Simulation summary

Task: estimate the PET-OMAD-S (machine-learned potential) result for the neutral Au vacancy (V_Au) in orthorhombic Pd5Au2Ag (Pbam) (32-site supercell, all Δμ = 0 relative to the elemental phases).
Answer: defect formation energy 1.78 eV

Q: What does PBEsol give for a neutral Hg interstitial in Hg5ZnS6 (P3m1) (36-atom cell, from the pure elements)?
A: The defect formation energy is 1.39 eV.

Task: estimate the r²SCAN result for the neutral Ru vacancy (V_Ru) (next to 6 La and 3 Mg) in trigonal MgLaRu (P31m) (27-site supercell, all Δμ = 0 relative to the elemental phases).
Answer: defect formation energy -0.22 eV

Q: What does r²SCAN give for the neutral Zr vacancy (V_Zr) in trigonal Hf3ZrC2Te2 (P3m1) (32-site supercell, all Δμ = 0 relative to the elemental phases)?
A: The defect formation energy is 3.74 eV.

Task: estimate the vdW-DF-C09 result for a neutral Al vacancy (next to 4 Sb) in Ga5Al2As2Sb5 (P1) (28-atom cell, from the pure elements) (remark: doubtful: it includes the strain energy of another functional's geometry).
Answer: defect formation energy 1.73 eV

Q: What does vdW-DF2 give for the neutral N vacancy (V_N) in rhombohedral CaZrN2 (R-3m) (28-site supercell, all Δμ = 0 relative to the elemental phases) (remark: doubtful: it includes the strain energy of another functional's geometry)?
A: The defect formation energy is 3.74 eV.

Q: What does r²SCAN give for a neutral Zr vacancy in Zr2Ir3PtSi4 (P-4m2) (30-atom cell, from the pure elements)?
A: The defect formation energy is 3.64 eV.

Q: What does r2SCAN+rVV10 give for the neutral Ni vacancy (V_Ni) (12-fold site) in trigonal Ni6BSi2 (P31m) (27-site supercell, all Δμ = 0 relative to the elemental phases)?
A: The defect formation energy is 1.58 eV.

Q: What does r²SCAN give for the neutral Ba vacancy (V_Ba) (site 2 of 3) in monoclinic Ba6In2O (P2_1/c) (36-site supercell, all Δμ = 0 relative to the elemental phases)?
A: The defect formation energy is 0.88 eV.

Q: What does SevenNet-0 (machine-learned potential) give for the neutral O vacancy (V_O) (next to 1 Sc and 1 Zr) in trigonal Ba3ScZr2O9 (P-3m1) (30-site supercell, all Δμ = 0 relative to the elemental phases)?
A: The defect formation energy is 0.45 eV.

Task: estimate the r2SCAN+D3(BJ)-ATM result for a neutral Ru interstitial (Ru_i) in monoclinic Ru5Al6 (C2/m) (supercell size: 33 atoms, chemical potential limit: Al-rich).
Answer: defect formation energy -0.14 eV

Task: estimate the LDA result for the neutral Zn vacancy (V_Zn) (site 4 of 4) in monoclinic HgZn2Te3 (Pm) (24-site supercell, all Δμ = 0 relative to the elemental phases).
Answer: defect formation energy 1.93 eV

Q: What does HSE06 give for neutral antisite Hf on the Y sublattice (Hf_Y) in tetragonal Y2HfIr3 (P4/mmm) (24-site supercell, all Δμ = 0 relative to the elemental phases) (remark: doubtful: it includes the strain energy of another functional's geometry)?
A: The defect formation energy is 0.08 eV.

Task: estimate the LDA result for the neutral Fe vacancy (V_Fe) (13-fold site) in trigonal Fe6BSi2 (P31m) (27-site supercell, all Δμ = 0 relative to the elemental phases) (remark: doubtful: it includes the strain energy of another functional's geometry).
Answer: defect formation energy 1.73 eV

Task: estimate the HSE06 result for the neutral Li vacancy (V_Li) (site 2 of 2) in hexagonal lithium peroxide (P-6m2) (supercell size: 48 atoms, chemical potential limit: O-rich) (remark: doubtful: it includes the strain energy of another functional's geometry).
Answer: defect formation energy 1.48 eV

Q: What does PET-MAD-S 1.6 (machine-learned potential) give for the neutral Pd vacancy (V_Pd) (next to 5 Ga, 2 Ge and 6 Pd) in rhombohedral Pd4Ga3Ge (R3) (32-site supercell, all Δμ = 0 relative to the elemental phases)?
A: The defect formation energy is 1.47 eV.

Q: What does PET-OMat-S (machine-learned potential) give for a neutral H interstitial defect (H_i) in triclinic Ti5CrC2N4 (P1) (24-site supercell, all Δμ = 0 relative to the elemental phases)?
A: The defect formation energy is 1.35 eV.

Task: estimate the WC result for a neutral O interstitial defect (O_i) in rhombohedral MgHg2Zn2S5 (R3m) (30-site supercell, all Δμ = 0 relative to the elemental phases) (remark: doubtful: it includes the strain energy of another functional's geometry).
Answer: defect formation energy -0.65 eV

Q: What does r²SCAN give for neutral antisite La on the Li sublattice (La_Li) (site 2 of 3) in monoclinic Li3LaAt6 (C2) (30-site supercell, all Δμ = 0 relative to the elemental phases)?
A: The defect formation energy is 0.60 eV.

Q: What does GAM give for the neutral As vacancy (V_As) (site 8 of 8) in monoclinic In3GaAl4As8 (Pm) (32-site supercell, all Δμ = 0 relative to the elemental phases) (remark: doubtful: it includes the strain energy of another functional's geometry)?
A: The defect formation energy is 2.27 eV.

Task: estimate the HSE06 result for the neutral Ti vacancy (V_Ti) in hexagonal TiNb2N3 (P-6m2) (48-site supercell, all Δμ = 0 relative to the elemental phases) (remark: doubtful: it includes the strain energy of another functional's geometry).
Answer: defect formation energy 3.09 eV

Q: What does r²SCAN give for the neutral vanadium vacancy (Vac_V) in cubic V6RhGa (Pm-3) (32-site supercell, all Δμ = 0 relative to the elemental phases)?
A: The defect formation energy is 2.63 eV.

Q: What does LDA give for the neutral Si vacancy (V_Si) (next to 3 Ge and 1 Si) in trigonal Si2GeSn (P-3m1) (32-site supercell, all Δμ = 0 relative to the elemental phases) (remark: doubtful: it includes the strain energy of another functional's geometry)?
A: The defect formation energy is 2.60 eV.

Q: What does LDA give for a neutral C interstitial defect (C_i) in monoclinic MoNiB2 (P2_1/m) (32-site supercell, all Δμ = 0 relative to the elemental phases) (remark: doubtful: it includes the strain energy of another functional's geometry)?
A: The defect formation energy is 2.93 eV.